transition-state theory on rev-vdW-DF2//r2SCAN+rVV10 gives the reaction O-[C3H9Si]* + Mo(NMe2)4 → O-Mo(NMe2)3* + [C3H9Si]NMe2 (Mo(NMe2)4 = tetrakis(dimethylamido)molybdenum) at a full inhibitor layer of (dimethylamino)trimethylsilane (bound by SiMe3(NMe2) + H* → SiC3H9* + C2H7N; 2.8 per nm²) on amorphous SiO2 with 4.1×10¹⁴ OH/cm² (lateral cell area 1.45 nm², under 10 Pa of gas) (remark: not checked against measurements; one patch of a glass that a learned potential made; the slab has a lower form; with estimated vibrations) a log10 of the rate constant of the reaction from the adsorbed state in s⁻¹ (250 °C) of -18.4.